First-principles data

| crystal | symmetry | case | method | result |
|---|---|---|---|---|
| Cd2SnAs4 | Pnma | (0 0 1)-oriented surface, terminated by 2 As over 2 Cd | r²SCAN+rVV10 | surface formation energy 0.48 J m-2 |
| La3WO7 | P21/m | (12-1) surface, ending in half a plane of O over O and O | r²SCAN+U | surface formation energy 0.83 J m-2 |
| In0.75Ga0.25N | P63mc | random alloy | DFT-r2SCAN | ΔEf -0.21 eV per atom |
| Rb4P2S6·6H2O | P21/c | (0 1 0)-oriented surface, terminated by 2 H (out of SH2) over O (out of RbO), Rb (out of RbO), S (out of SH2), Rb, H, HO, S, O, S, H, H, 2 P, H, H, S, O, S, HO, H, Rb, SH2, RbO, RbO, SH2 and Rb | DFT-r2SCAN | mean tensile surface stress (τ11 + τ22)/2 0.1 N/m |
| In2BP3O12 | P63/m | (10-11)-oriented surface, terminated by a half-occupied layer of O over P, from the bulk band edges | DFT-HSE06 | ionization potential (IP) 9.20 eV |
| KLi4NbO5 | P-1 | Ti_Nb defect | r²SCAN with HSE06 band edges | emission linewidth at 300 K for electron capture by the 0 charge state 0.75 eV |
| Si (silicon) | - | As_Si–V_Si pair | DFT-r2SCAN | pairing energy (As_Si^+1 + V_Si^0 -> (As_Si-V_Si)^+1, positive if bound) 0.96 eV; pairing energy (As_Si^+1 + V_Si^-1 -> (As_Si-V_Si)^0, positive if bound) 1.36 eV |
| Ba3InRu2O9 | P63/mmc | (0001) surface, ending in half a plane of In over 3 O, from the bulk band edges | DFT-HSE06 | electron affinity 3.97 eV |
| GdTaxNb1−xO4 (x = 0.5) | C2/c | random solid solution | DFT-r2SCAN | average magnitude of the local Gd spin moment (atomic spheres) 6.88 μ_B |
| Cr3Ir | Pm-3n | (1 1 1)-oriented surface, terminated by a half-occupied layer of Ir over 3 Cr | DFT-r2SCAN | local magnetic moment of the topmost Cr atoms 3.21 μ_B |
| CdZn3Se4 | P-4m2 | neutral Se vacancy, site 2g at 0 0.5 0.14, Se-rich | r²SCAN+rVV10 | defect formation energy 2.93 eV |
| BaAu2 | P6/mmm | (0001) surface, ending in half a plane of Ba over 2 Au | DFT-r2SCAN | mean tensile surface stress (τ11 + τ22)/2 0.2 N/m |